{"formula": "LiInMn4Rh6", "sg": "I4/mmm", "xc": "optB88-vdW", "remark": "doubtful: it includes the strain energy of another functional's geometry", "mixing energy relative to InMn2Rh3 and LiMn2Rh3 in the P4/mmm structure [meV/atom]": -26.19}